Calculated properties

[Si(C₄H₄O₆)(OH)₃]- in aqueous media, trigonal bipyramidal, singlet, ligand bound by 1 alcohol O and 1 carboxyl O, protonated at alcohol O and carboxyl O; ligand, in any protonation state: L-tartrate
functional: ωB97M-V/SMD//B3LYP-D4 with no outer waters
Wiberg bond order from Si to the ligand's alcohol O: 0.63
WBI of the Si–O bond to the ligand's carboxyl group: 0.39
minimum Si–OH Wiberg bond order: 0.63
highest Wiberg bond index (WBI) between Si and a hydroxide ligand: 0.70